Computed values

α-cristobalite SiO2(101) surface with 4.9 single silanol groups per nm², band of the O-H stretch of OH bonded to Hf (the highest in wavenumber of 3 such; one mode per cell) at the reacting site before the step Hf-O-H* + Zr(NMe2)4 → Hf-O-Zr(NMe2)3* + HNMe2 (earlier: HfCl4 binds at O-H and loses Cl as HCl, then H2O replaces the grafted group's Cl with OH, releasing HCl (three times)), 1.6 nm² supercell; PBEsol (remark: such values missed their lab check in r2SCAN+rVV10); harmonic wavenumber 3828 cm-1
β-Si3N4(0001) with NH2 and NH coverages of 6.0 and 6.0 nm⁻², band of the symmetric N-H stretch of weakly hydrogen-bonded NH2 bonded to Hf and Si (one mode per cell) at the reacting site before the step N-Hf(NH2)(NEtMe)2* + NH3 → N-Hf(NH2)2(NEtMe)* + HNEtMe (earlier: Hf(NEtMe)4 binds at N-H and loses NEtMe as HNEtMe, then NH3 replaces the grafted group's NEtMe with NH2, releasing HNEtMe), 1.5 nm² supercell; r2SCAN+rVV10 (remark: such values missed their lab check in r2SCAN+rVV10); harmonic wavenumber 3453 cm-1; harmonic wavenumber with D in place of H 2498 cm-1